Computed values

PBEsol gives the (110) surface of 3C-AlN (film 9.3 angstroms in thickness) a calculated bandgap energy of 2.62 eV. In the lab, bulk AlN (zincblende, F-43m) shows a band gap of 5.4 eV (0 K).
PBEsol predicts that the (100) surface of GaAlWO6 in P-421m (9.2 Å film) has a calculated bandgap energy of 1.27 eV.
revPBE+D3(BJ) predicts that a neutral vacant Al site (site 3 of 3) in GaAl5N6 in R3, rhombohedral (supercell of 48 atoms) has a total spin moment per cell of 3 μB and a maximum spin magnetic moment on a single atom of 0.710 μB.
PBEsol gives a Sb dopant on a S site (next to 1 Be and 3 Zn) in Mg2BeZn2S5 in R3m, rhombohedral (1 of 20 replaced) a cell length a of 3.802 Å, a lattice constant c of 47.53 Å, a mean distance between the dopant and its 4 nearest neighbours of 2.481 Å and a ΔV_atom/V_atom of 2.022 %.